Calculated properties

| formula | space group | system | method | film refractive index at 365 nm | extinction coefficient k of the film at 365 nm |
|---|---|---|---|---|---|
| half-Heusler RuSbTa | - | gap: HSE06, wavelength: 365, period: 100, width: 30, height: 100 | r2SCAN with the gap of HSE06, with independent particles | 4.31 | 2.78 |
| Y4ZnGa3 | Imm2 | gap: HSE06, wavelength: 365, period: 100, width: 30, height: 150 | r2SCAN, with independent particles | 2.30 | 1.50 |
| Ti6AuIn | Pm-3 | gap: HSE06, wavelength: 365, period: 100, width: 30, height: 150 | PBEsol, with independent particles | 2.11 | 2.47 |
| Au3Pd4 | #166 | gap: HSE06, wavelength: 365, period: 100, width: 30, height: 150 | PBEsol, with independent particles | 1.45 | 2.60 |
| MgVO3 | Cmcm | gap: own, wavelength: 365, period: 100, width: 30, height: 150 | r2SCAN+U, with independent particles | 1.96 | 0.09 |
| Tc2N | P63/mmc | gap: HSE06, wavelength: 365, period: 100, width: 30, height: 150 | PBEsol, with independent particles | 3.69 | 3.78 |
| Co3Fe2Ga | #164 | gap: HSE06, wavelength: 365, period: 100, width: 30, height: 150 | PBEsol, with independent particles | 1.77 | 3.22 |
| Bi6NbO12 | #148 | gap: HSE06, wavelength: 365, period: 100, width: 30, height: 150 | PBEsol, with independent particles | 3.26 | 0.89 |
| Ge2La3Ni2 | #71 | gap: HSE06, wavelength: 365, period: 100, width: 30, height: 150 | PBEsol, with independent particles | 2.18 | 2.36 |
| L21 AlCu2Zr | - | gap: HSE06, wavelength: 365, period: 100, width: 30, height: 150 | PBEsol, with independent particles | 3.27 | 2.45 |
| terbium orthoferrite | #62 | gap: own, wavelength: 365, period: 100, width: 30, height: 150 | r2SCAN+U, with independent particles | 2.57 | 0.45 |